Q: What does r²SCAN+rVV10 on r²SCAN geometries give for (111) cleavage through a layer of substitutional Al on Si sites in Si (silicon) (Fd-3m, No. 227) (Γ_Al = 1.95 nm⁻² (1 per 4 primitive 2D cells), cell charge q = 0, cleaved between atomic planes spaced by 2.36 Å) (remark: not checked against measurements; may depend on the slab's thickness; less certain, as the guest may lift the face's reconstruction)?
A: The change in relaxed cleavage energy per aluminum atom (energy of segregation from the crystal to the cleaved surface, negative means embrittlement) is -0.90 eV, the relative change in relaxed work of separation with respect to the pure crystal is -8.5 % and the relaxed W<sub>sep</sub> (total for the two surfaces) is 3.02 J m⁻².